Calculations on Si-site Zn (Zn(Si)) in zinc-blende Si0.5Ge0.5 (an ordered alloy, charge -1, spin 1/2, about Cs symmetry, nucleus: Ge with 4 Si at 2.40 to 2.41 Å, 3.89 Å from the atom with the most spin) with r2SCAN on HSE06 geometries (remark: probably depends on the cell's size) yield an integrated spin magnetization in the atom's Voronoi volume of 0.026 electrons. Calculations on Ti(CH3)Cl3(ads) → TiCl3(ads) + CH3(ads) on the Al-terminated (110) surface of Al3Ti at a CH3CH(CH2)CH3 precoverage of 3.6 nm⁻² (supercell area of 1.4 nm²) with harmonic transition-state theory on r2SCAN+rVV10//rev-vdW-DF2 (remark: the same calculation in rev-vdW-DF2 missed its lab check on clean surfaces' barriers; the barrier may be too high, as the path starts above the reactants' lowest state; the layer rearranges into a higher form than its reference, and a lower one may exist; a lower path may have been missed; DFT didn't follow the whole path; may be too fast, as any rise to the separated fragments isn't counted) yield a base-10 logarithm of the forward reaction rate constant in s⁻¹ at 200 °C of -0.1, a base-10 logarithm of the forward reaction rate constant in s⁻¹ at 300 °C of 1.9, a base-10 logarithm of the forward reaction rate constant in s⁻¹ at 400 °C of 3.2 and a log₁₀ of the reaction probability per gas-surface collision at 300 °C, without blocking by the layer of -10.0. With rev-vdW-DF2, we obtain for the band of the bend of OH bonded to Ga (one mode per cell) at the reacting site before the step O-SnMe3* + H2O → O-SnMe2(OH)* + CH4 (earlier: SnMe4 binds at O-H and loses Me as CH4) on amorphous InGaZnO4 surface carrying 6.9 × 10¹⁴ OH/cm² (1.2 nm² surface cell) (remark: not checked against measurements; one small patch, and a learned potential made the glass) an IR intensity per cell from the dynamic dipole normal to the surface of 12 km/mol. Calculations on N on O's site next to Zn on Ga's site in β-Ga2O3 (C2/m) (charge +3, spin 1/2, on the Ga site with 4 O at a mean 1.84 Å and the O site with 3 Ga at a mean 1.91 Å, about Cs symmetry, nucleus: Ga with 6 O at 1.86 to 2.25 Å, 2.62 Å from the atom with the most spin) with r2SCAN on HSE06 geometries (remark: the sign means little, as η is near 1) yield a nuclear quadrupole coupling constant (NQCC) of gallium-69 of -34.0 MHz. With HSE06 on r2SCAN+rVV10 geometries, we obtain for antipolar orthorhombic (Pbca) HfO2 with S on 6.25% of the anion sites (fully relaxed Hf32O60S4 supercell) (remark: not checked against measurements) a theoretical bandgap (counting any defect levels) of 4.01 eV. Calculations on randomly placed F atoms on Ir sites in IrAl (Pm-3m) (6.1 per 100 lattice sites, or 12% of the Ir sites) with r2SCAN on PBEsol geometries (remark: many defects may have changed form on relaxing; not fully relaxed) yield a rough proportion of the projected density of states (PDOS) at the Fermi energy due to iridium of 91 %, a rough proportion of the projected density of states (PDOS) at the Fermi energy due to aluminum of 7 % and a rough proportion of the projected density of states (PDOS) at the Fermi energy due to fluorine of 2 %. With r²SCAN, we obtain for N on O's site next to W on Hf's site in HfZrO4 (Pc) (an ordered alloy, in its lowest form at each charge) (remark: not checked against measurements) a relaxation volume (charge state -1, electron reservoir at the VBM) of 0.4 Å^3 and a relaxation volume of the defect with charge -1, electron chemical potential at the CBM of -1.7 Å^3. With r2SCAN+rVV10, we obtain for a gain peak (mostly the antisymmetric deformation of CH3 bonded to N) in the infrared difference spectrum (after less before, reacting groups only, field normal to the surface, 20 cm-1 line width) of the step O-H* + Hf(NEtMe)4 → O-Hf(NEtMe)3* + HNEtMe on Si(100)-(2×1), with one OH and one H on each dimer, and every OH on the same side of the row (1.2 nm² cell) (remark: not checked against measurements; the product may have lower forms) an IR intensity gain per cell, expressed as a single line of equal peak height of 7.3 km/mol. With HSE06, we obtain for the Al–Al complex (Al(Sn)–Al(Sn)) in cassiterite (O2Sn) (charge 0, spin 1, about C1 symmetry, nucleus: Sn with 6 O at 2.02 to 2.23 Å, 3.74 Å from the atom with the most spin) (remark: the isotropic part lacks core polarization) a Fermi contact term of the ¹¹⁹Sn hyperfine interaction of 49.6 MHz and an A_dip(¹¹⁹Sn) (A∥ = A_iso + 2A_dip) of 2.89 MHz. Calculations on strontium- and hafnium-codoped wurtzite AlN, with 4.17% and 4.17% of cation sites occupied, respectively (σ = 0, Al44Sr2Hf2N48 SQS (one configuration), homogeneous P reversal, wurtzite → h-BN-like → inverted wurtzite) with r²SCAN (remark: the same calculation in r2SCAN+rVV10 missed its lab check; real films switch at far lower fields) yield an intrinsic Ec from the steepest slope of the path (forward) of 29.9 MV/cm and a theoretical intrinsic coercivity from the steepest slope of the polarization-reversal path, backward of 29.7 MV/cm. Calculations on a parallel bilayer of CdI2-type ZnBr2 in AbC CaB stacking (bottom-up stacking notation, uppercase anions) with r2SCAN+rVV10 (remark: not checked against measurements) yield a total energy referenced to the AbC AbC stacking order of 53.34 meV per unit cell and an interlayer gap Δz between the interfacial atomic planes of 3.860 Å. Calculations on the reaction Ru(acac)2(CO)2(g) + 2 Al(CH3)3(g) → Ru(s) + 2 Al(acac)(CH3)2(g) + CH3CCH(g) + HCHO(g) + 1/2 O2(g) (acac: acetylacetonate) with optB88-vdW//rev-vdW-DF2 (remark: this method missed its lab check, putting depositions too far uphill) yield a ΔE_elec of reaction of 0.61 eV, a reaction Gibbs energy at 200 °C with all gaseous species at partial pressures of 1 bar of -0.33 eV, a reaction Gibbs energy at 300 °C with all gaseous species at partial pressures of 1 bar of -0.50 eV and a reaction Gibbs energy at 400 °C with all gaseous species at partial pressures of 1 bar of -0.68 eV.